Simulation summary

Task: estimate the r2SCAN+rVV10 result for P63/mmc VP(10-10) on R-3m CaCN2(11-20) (remark: this method failed a lab check: work of separation).
Answer: work of separation 0.599 J/m2

Task: estimate the r2SCAN+rVV10 result for I4/m Ti5Se4(110) on P-4m2 AlInAs2(100) [zincblende (110)] (remark: this method failed a lab check: work of separation).
Answer: work of separation 0.562 J/m2